Computed values

[LDA] SrPb intermetallic in Pm-3m, no. 221: ρ_calc = 7.67 g/cm3, Fermi-level density of states = 0.53 per eV per atom
[r²SCAN] LuAgPb intermetallic in F-43m, no. 216: ρ_calc = 10.77 g/cm3, cohesive energy of the solid = 3.71 eV/atom, Fermi-level density of states = 0.131 per eV per atom
[r²SCAN] YPdSi3 (yttrium palladium silicide) in I4mm, no. 107: ρ_calc = 5.39 g/cm3, formation energy with respect to competing phases = 106 meV/atom, cohesive energy of the solid = 5.05 eV/atom, Fermi-level density of states = 0.30 per eV per atom
[r²SCAN] LaPt5 intermetallic in P6/mmm, no. 191: ρ_calc = 16.52 g/cm3, formation energy with respect to competing phases = -109 meV/atom, cohesive energy of the solid = 6.22 eV/atom, Fermi-level density of states = 0.65 per eV per atom
[r2SCAN+U] Ni2MnFeO6 in R3: ρ_calc = 5.58 g/cm3, formation energy with respect to competing phases = 66 meV/atom, Fermi-level density of states = 0.23 per eV per atom
[r²SCAN] RePoS in F-43m, no. 216: ρ_calc = 10.26 g/cm3, formation energy with respect to competing phases = 14 meV/atom, cohesive energy of the solid = 4.55 eV/atom, Fermi-level density of states = 0.07 per eV per atom
[r2SCAN+rVV10] TaO2(CNO) in C2/m, no. 12: ρ_calc = 4.85 g/cm3, formation energy with respect to competing phases = 731 meV/atom, cohesive energy of the solid = 6.18 eV/atom
[r2SCAN+rVV10] Tl3SbS3 in R3m, no. 160: ρ_calc = 7.13 g/cm3, cohesive energy of the solid = 3.15 eV/atom
[r²SCAN] NbPdSi in Pnma: ρ_calc = 8.36 g/cm3, cohesive energy of the solid = 5.78 eV/atom, Fermi-level density of states = 0.553 per eV per atom
[r2SCAN+rVV10] K3BN2 in P42/mnm: ρ_calc = 2.26 g/cm3, cohesive energy of the solid = 3.67 eV/atom
[r²SCAN] AgAuSb2 (silver gold antimonide) in P-3m1, no. 164: ρ_calc = 9.54 g/cm3, Fermi-level density of states = 0.438 per eV per atom
[r²SCAN] ScCu4Sn intermetallic in F-43m, no. 216: ρ_calc = 7.95 g/cm3, formation energy with respect to competing phases = 98 meV/atom, cohesive energy of the solid = 4.02 eV/atom, Fermi-level density of states = 0.64 per eV per atom